Calculated properties

| crystal | symmetry | experiment | method | result |
|---|---|---|---|---|
| garnet-type Mn3Fe2Ge3O12 | - | - | r²SCAN+U | volumetric mass density 5.14 g/cm3; energy relative to competing phases 16 meV atom⁻¹ |
| ErCu2Ga2 | P4/nmm | - | r²SCAN | volumetric mass density 8.74 g/cm3; energy relative to competing phases 7 meV atom⁻¹; total density of states (TDOS) at EF 0.44 per eV per atom |
| tetragonal Nb4N3 | - | NbN0.75 (alloy, γ, I4/mmm): density = 8.32 g/cm³ (pycnometric) | r²SCAN | volumetric mass density 8.25 g/cm3; energy relative to competing phases 80 meV atom⁻¹; cohesive energy per atom 6.86 eV per atom; total density of states (TDOS) at EF 0.35 per eV per atom |
| HoCrTeO6 | P-31c | - | r²SCAN+U+rVV10 | volumetric mass density 6.75 g/cm3; energy relative to competing phases -4 meV atom⁻¹ |
| Mg2IrIn | P6_3/mmc | - | r²SCAN | volumetric mass density 7.70 g/cm3; cohesive energy per atom 3.61 eV per atom; total density of states (TDOS) at EF 0.448 per eV per atom |
| GeSb2Se4 | R3m | - | r²SCAN+rVV10 | volumetric mass density 5.77 g/cm3; energy relative to competing phases 45 meV atom⁻¹; cohesive energy per atom 3.14 eV per atom |
| HfZrN2 | P63/mmc | - | r²SCAN | volumetric mass density 10.40 g/cm3; cohesive energy per atom 7.38 eV per atom; total density of states (TDOS) at EF 0.061 per eV per atom |
| LaCuO2 | P3m1 | - | r²SCAN | volumetric mass density 6.32 g/cm3; energy relative to competing phases 308 meV atom⁻¹; cohesive energy per atom 5.58 eV per atom |
| Cu3SbSe4 | I-42m | density = 5.77 g/cm³ (stannite type, 298 K) | r²SCAN | volumetric mass density 5.76 g/cm3; energy relative to competing phases -6 meV atom⁻¹; cohesive energy per atom 3.28 eV per atom; total density of states (TDOS) at EF 0.24 per eV per atom |
| Co7Ni3 | Amm2 | - | GGA-PBEsol | volumetric mass density 9.40 g/cm3; energy relative to competing phases 30 meV atom⁻¹; total density of states (TDOS) at EF 1.05 per eV per atom |
| hexagonal Sm(OH)3 | - | density = 5.25 g/cm³ | r²SCAN+rVV10 | volumetric mass density 5.30 g/cm3; energy relative to competing phases -54 meV atom⁻¹ |
| Zn2In2S5 | R3m | - | r²SCAN+rVV10 | volumetric mass density 4.41 g/cm3; energy relative to competing phases 86 meV atom⁻¹; cohesive energy per atom 3.45 eV per atom |
| Mg3Nb6O11 | P-3m1 | - | r²SCAN | volumetric mass density 5.66 g/cm3; energy relative to competing phases -18 meV atom⁻¹; cohesive energy per atom 6.43 eV per atom |
| Ta2O2(Se2O5)(SeO3)2 | Pc | - | r²SCAN | volumetric mass density 5.41 g/cm3; energy relative to competing phases 9 meV atom⁻¹; cohesive energy per atom 4.92 eV per atom |
| La3Pt4 | R-3 | - | r²SCAN | volumetric mass density 12.17 g/cm3; energy relative to competing phases -3 meV atom⁻¹; cohesive energy per atom 6.16 eV per atom; total density of states (TDOS) at EF 0.46 per eV per atom |
| Li5MoO5 | C2/m | - | r²SCAN | volumetric mass density 3.42 g/cm3; energy relative to competing phases 45 meV atom⁻¹; cohesive energy per atom 4.67 eV per atom |
| CaCoF6 | R-3 | - | r²SCAN+U | volumetric mass density 3.37 g/cm3; energy relative to competing phases -31 meV atom⁻¹ |
| Ti(SeO3)2 | P2_1/c | - | r²SCAN | volumetric mass density 3.95 g/cm3; energy relative to competing phases -55 meV atom⁻¹; cohesive energy per atom 4.59 eV per atom |
| In7Sn2 | P-31m | - | r²SCAN | volumetric mass density 7.21 g/cm3; cohesive energy per atom 2.53 eV per atom; total density of states (TDOS) at EF 0.44 per eV per atom |
| Ce2In3Ge3 | Pmmm | - | r²SCAN | volumetric mass density 7.55 g/cm3; energy relative to competing phases 28 meV atom⁻¹; cohesive energy per atom 3.85 eV per atom; total density of states (TDOS) at EF 0.76 per eV per atom |
| Li5Cr2V3O10 | P-1 | - | r²SCAN+U | volumetric mass density 4.24 g/cm3; energy relative to competing phases 33 meV atom⁻¹ |
| ScO | Pmmn | - | r²SCAN | volumetric mass density 3.52 g/cm3; energy relative to competing phases 76 meV atom⁻¹; cohesive energy per atom 6.57 eV per atom; total density of states (TDOS) at EF 0.21 per eV per atom |
| Zr5AlSn2 | I4/mcm | - | r²SCAN | volumetric mass density 6.85 g/cm3; energy relative to competing phases -20 meV atom⁻¹; cohesive energy per atom 5.41 eV per atom; total density of states (TDOS) at EF 0.83 per eV per atom |
| Ti2Pt3 | Cmcm | - | r²SCAN | volumetric mass density 14.51 g/cm3; energy relative to competing phases 14 meV atom⁻¹; cohesive energy per atom 6.27 eV per atom; total density of states (TDOS) at EF 0.56 per eV per atom |